Simulation summary

rev-vdW-DF2 run on amorphous SiO2 with 4.1 OH per nm², band of the antisymmetric C-H stretch of CH3 bonded to Si (4 modes per cell) at the reacting site after the step O-H* + SiMe3(OEt) → O-SiMe2(OEt)* + CH4, 1.5 nm² cell (remark: not checked against measurements; one small patch, and a learned potential made the glass; the product may have lower forms) finished: infrared intensity (per cell, field normal to the surface) = 4.6 km/mol